DFT results

Calculations on In2Ga2NAs3 (space group P3m1) with LDA yield an electronic density of states near the Fermi level (within about 0.2 eV) of 0.164 states/eV per atom.